Calculated properties

Q: What does HISS give for a Si vacancy near the SiO₂/relaxed Si₀.₂₅Ge₀.₇₅(001) interface (d = 2.4 Å from interface 1 into Si₀.₂₅Ge₀.₇₅, Ge_2Si_2 coordination, Fermi level at the Si₀.₂₅Ge₀.₇₅ valence-band maximum, Si reference) (remark: one site in one model; includes a wider rearrangement of the stack; not converged with the cell's size; not checked against measurements)?
A: The formation energy (charge -2) is 4.68 eV.

Q: What does DFT (r2SCAN) give for N on O's site near the interface of amorphous Al2O3 on amorphous InGaZn4O7 (0.0 Å into the amorphous Al2O3 from interface 1, at a site bonded to 2 Al + 2 Zn, Fermi level at the VBM of amorphous InGaZn4O7, against N2 molecules and O2 molecules) (remark: one site in one model; includes a wider rearrangement of the stack; not checked against measurements)?
A: The formation energy (charge +2) is 3.60 eV.

Q: What does hybrid DFT (HSE06) give for H_i near the SiO₂/Si-strained Si₀.₅Ge₀.₅(001) interface (0.6 Å into the amorphous SiO2 from interface 1, bonded to 1 Si at charge +1, bonded to 1 Si at charge -1, Fermi level at the VBM of Si0.5Ge0.5, against H2 molecules) (remark: one site in one model; includes a wider rearrangement of the stack; its rebonding leaves an atom further out short of a bond; not checked against measurements)?
A: The formation energy (charge 0) is 0.39 eV and the formation energy (charge -1) is 1.09 eV.

Q: What does rev-vdW-DF2 give for CHOH adsorbed on Mo(321) with a precoverage of 9.0 CO nm⁻² (1.11 nm² of surface per periodic cell) (remark: this method missed its lab check on clean surfaces; the layer rearranges into a higher form than its reference, and a lower one may exist; the layer has a lower arrangement that the search missed; the search may have missed a lower arrangement of the layer)?
A: The formation energy (against CH4(g), H2O(g) and H2(g)) is 1.29 eV and the change in adsorption energy from the clean surface (positive if weaker) is 0.38 eV.

Q: What does r2SCAN+rVV10//rev-vdW-DF2 give for CHC* on Al-terminated Ni₂Al₃(101̄1) (remark: the same calculation in rev-vdW-DF2 missed its lab check)?
A: The formation energy (against CH4(g) and H2(g)) is 2.93 eV.

Task: estimate the hybrid DFT (HSE06) result for an H at an O vacancy site in amorphous In Sn oxide with In and Sn in the atomic ratio 9:1 (mean over sites, EF = Ec, versus ½O₂ and ½H₂) (remark: a learned potential made the glass; not checked against measurements; some of its traps are shallow in r2SCAN, and may ionise in a larger cell; at some sites another trap is over 1 eV lower).
Answer: formation energy (charge -1) 5.53 eV

Q: What does HSE06+D3(BJ) give for a near-interface Mo vacancy in the amorphous SiO₂/monolayer MoS₂ stack (3.1 Å into the monolayer MoS2 from interface 1, at a site bonded to 6 S, Fermi level at the VBM of monolayer MoS2, against bcc Mo) (remark: one site in one model; a broken-symmetry spin state; a hybrid's energy for a metal is a doubtful reference; not checked against measurements)?
A: The formation energy (charge 0) is 7.85 eV.

Task: estimate the DD-PBE0 result for interstitial O in amorphous In-Ga-Zn oxide (In:Ga:Zn = 3:1:1) (at a site where it rests at charge 0 as a peroxide ion, with O bonded to In at 2.23 Å, In at 2.26 Å, and O bonded to In at 2.08 Å, Ga at 2.14 Å, Fermi level at the conduction band minimum, against ½O2) (remark: a learned potential made the glass; not checked against measurements, and a related check on crystals missed; one site in one model; includes a lasting rearrangement of the glass).
Answer: formation energy (charge -2) -1.04 eV

Task: estimate the RPBE//rev-vdW-DF2 result for HCOO adsorbed on the (0001) surface of Ru precovered with 1.9 chd per nm² (1.59 nm² cell, chd: 1,3-cyclohexadiene) (remark: the same calculation in rev-vdW-DF2 missed its lab check on clean surfaces).
Answer: formation energy (against H2O(g), CH4(g) and H2(g)) 1.69 eV

Q: What does RPBE//rev-vdW-DF2 give for SiI₂CH₂CHCH₂/CoSi₂(110) with mixed Co/Si termination (remark: the same calculation in rev-vdW-DF2 missed its lab check; some starts fell apart, so it may be short-lived)?
A: The formation energy (against CH4(g), SiH4(g), HI(g) and H2(g)) is 1.12 eV.

Q: What does HISS give for interstitial H near the interface of HfO2 on Si(001) (0.8 Å into the amorphous HfO2 from interface 2, the lower (001) face of Si against HfO2, bonded to 1 O at charge +1, bonded to 2 Hf at charge -1, Fermi level at the VBM of Si, against H2 molecules) (remark: one site in one model; its rebonding leaves an atom further out short of a bond; not checked against measurements)?
A: The formation energy (charge 0) is 1.40 eV.

Q: What does hybrid DFT (HSE06) give for H interstitial (H_i) near the interface, o-HfO₂(100) on a-SiO₂ (0.9 Å into the amorphous SiO2 from interface 1, bonded to 1 O at charge +1, bonded to 1 Si at charge -1, Fermi level at the VBM of orthorhombic HfO2, against H2 molecules) (remark: one site in one model; the H stays a proton, with its electrons on the stack's own atoms; not checked against measurements)?
A: The formation energy (charge 0) is 2.05 eV.

Q: What does hybrid DFT (HSE06) give for substitutional zinc (Zn_Al) near the interface in an amorphous Al₂O₃-on-In₃GaZn₂O₈ stack, both layers amorphous (0.3 Å into the amorphous In3GaZn2O8 from interface 1, at a site bonded to 5 O, Fermi level at the VBM of amorphous In3GaZn2O8, against hcp Zn and fcc Al) (remark: one site in one model; not converged with the cell's size; a hybrid's energy for a metal is a doubtful reference; not checked against measurements)?
A: The formation energy (charge +1) is 4.61 eV.

Task: estimate the optB88-vdW//rev-vdW-DF2 result for AlH(acac) on Pt(111) (acac: acetylacetonate) (remark: the same calculation in rev-vdW-DF2 missed its lab check; a pose with a barely broken bond is lower; some starts fell apart, so it may be short-lived).
Answer: formation energy (against Al(s), CH4(g), H2O(g) and H2(g)) 1.24 eV

Q: What does RPBE//rev-vdW-DF2 give for CHCHCCHCH on Ir(100) (remark: the same calculation in rev-vdW-DF2 missed its lab check)?
A: The formation energy (against CH4(g) and H2(g)) is 4.92 eV.

Q: What does hybrid DFT (HSE06) give for an In-site vacancy near the interface of HfO₂ atop In-terminated InAs(001) (3.5 Å into the InAs from interface 2, the lower cation-terminated (001) face of InAs against HfO2, at a site bonded to 4 As, Fermi level at the VBM of InAs, against tetragonal In) (remark: one site in one model; the defect moves or rebonds away from this site; a hybrid's energy for a metal is a doubtful reference; not checked against measurements)?
A: The formation energy (charge +1) is 1.91 eV.

Q: What does DFT (r2SCAN) give for amorphous indium lanthanum oxide (In:La = 5:1 in atomic ratio) with interstitial hydrogen (mean over sites, Fermi level at the conduction band minimum, against ½H₂) (remark: a learned potential made the glass; not checked against measurements)?
A: The formation energy (charge +1) is -0.85 eV and the formation energy (charge -1, counting only the hydride at -1) is 1.27 eV.

Q: What does hybrid DFT (HSE06) give for H_i close to the Si(111)–SiO₂ boundary (a-SiO₂ at 0.1 Å from interface 1, q = +1 with 2 bonded Si, q = -1 with 1 bonded Si, Fermi level at EV(Si), against gas-phase H₂ molecules) (remark: one site in one model; not checked against measurements)?
A: The formation energy (charge +1) is 0.35 eV and the formation energy (charge 0) is 1.06 eV.

Q: What does RPBE//rev-vdW-DF2 give for AlH(CH₃) adsorbed on the PF₃-precovered (3.3 nm⁻²), Al/Co-terminated CoAl(110) surface (0.91 nm² of surface per periodic cell) (remark: the same calculation in rev-vdW-DF2 missed its lab check on clean surfaces; a bond is so stretched that an adsorbate may be little more than its pieces)?
A: The formation energy (against Al(s) and CH4(g)) is -1.02 eV and the change in adsorption energy from the clean surface (positive if weaker) is 0.10 eV.

Q: What does r2SCAN+rVV10//rev-vdW-DF2 give for Al(CH3CH(CH2)CH3)(acac) adsorbed on Al/Cu-terminated θ-CuAl2(101) (acac: acetylacetonate) (remark: the same calculation in rev-vdW-DF2 missed its lab check)?
A: The formation energy (against Al(s), CH4(g), H2O(g) and H2(g)) is 5.37 eV.

Q: What does DFT (r2SCAN) give for N on O's site near the interface of amorphous HfO2 on amorphous InGaZn4O7 (4.0 Å into the amorphous InGaZn4O7 from interface 2, at a site bonded to 1 Ga + 2 Zn, Fermi level at the VBM of amorphous InGaZn4O7, against N2 molecules and O2 molecules) (remark: one site in one model; includes a wider rearrangement of the stack; not converged with the cell's size; an unsure charge correction; not checked against measurements)?
A: The formation energy (charge +5) is 0.14 eV.

Q: What does optB88-vdW//rev-vdW-DF2 give for Hf(CH₂) bound to the Si-terminated (210) face of HfSi (unit cell with b < c < a) (remark: the same calculation in rev-vdW-DF2 missed its lab check)?
A: The formation energy (against Hf(s), CH4(g) and H2(g)) is 1.64 eV.

Task: estimate the HISS result for interstitial O near the interface of SiO2 on 4H-SiC(11-20) (0.4 Å into the amorphous SiO2 from interface 2, bonded to 1 C + 2 Si at charge 0, bonded to 2 Si at charge -2, Fermi level at the VBM of 4H-SiC, against O2 molecules) (remark: one site in one model; its rebonding leaves an atom further out short of a bond; not checked against measurements).
Answer: formation energy (charge -2) 5.09 eV

Q: What does r2SCAN+rVV10//rev-vdW-DF2 give for cyclo-CH₂CHCHCHCHCH/RuAl(110) (Al/Ru termination) (remark: the same calculation in rev-vdW-DF2 missed its lab check; the slab's lower magnetic state isn't used)?
A: The formation energy (against CH4(g) and H2(g)) is 5.22 eV.